β-Si3N4(0001) with 6.0 OH and 6.0 NH per nm², reaction O-H* + AlMe3 → O-AlMe2* + CH4 (first ligand exchange), 1.50 nm² cell by r2SCAN+rVV10 => H-C distance at the transition state (a bond that the reaction forms) 1.59 Å, Al-O distance at the transition state (a bond that the reaction forms) 1.93 Å, O-H distance at the transition state (a bond that the reaction breaks) 1.12 Å, Al-C distance at the transition state (a bond that the reaction breaks) 2.08 Å, lower bound on the transition state's imaginary frequency 929 cm-1